DFT results

crystal & case & method & remark & Arrhenius activation energy of the reaction from the adsorbed state at 250 °C [eV] & log10 k$_{fwd}$ (k$_{fwd}$ in s⁻¹, adsorbed reactant) at 250 °C & log10 of the reverse rate constant in s⁻¹ at 250 °C & log10 of the reactive sticking probability at 250 °C \\
\hline
a-SiO$_2$ (4.1 OH/nm²) & reaction [C2F3O2]* + Mo(CO)6 → [C2F3O2]Mo(CO)5* + CO at a full inhibitor layer of CF3COOH (bound by CF3COOH + OH* → C2O2F3* + H2O; 3.4 per nm²), 10 Pa gas pressure, 1.45 nm² cell & transition-state theory on ωB97M-V//r2SCAN+rVV10 & not checked against measurements; an unconfirmed saddle; one patch of a glass that a learned potential made; the slab has a lower form; with estimated vibrations & 1.36 & -0.3 & 8.7 & -11.8 \\